Within GGA-PBEsol, La3AuCu2 in P4/mmm (remark: doubtful) is found to have a density of states within about 0.2 eV of the Fermi level of 0.975 states/eV per atom.

Mn2CoSn in F-43m (+1% biaxial strain in the (111) plane) was studied in WC, where its density of states within about 0.2 eV of the Fermi level equals 1.306 states/eV per atom and its mean Fermi velocity equals 2.125 10⁵ m/s.

monoclinic TaTiMo2Si4 in Pm, no. 6 was studied in LDA+SOC, where its density of states within about 0.2 eV of the Fermi level equals 0.527 states/eV per atom.

Nb3MoCN2 in Immm was studied in r²SCAN, where its density of states within about 0.2 eV of the Fermi level equals 0.373 states/eV per atom.